First-principles data

crystal, space group, functional, remark, energy of mixing from Ga4AlAs4Sb and Ga4AlP4Sb in the Cm structure [meV/atom]
ordered Ga₀.₈Al₀.₂As₀.₂P₀.₆Sb₀.₂, Cm, PBE+D3(BJ), doubtful: it includes the strain energy of another functional's geometry, 0.694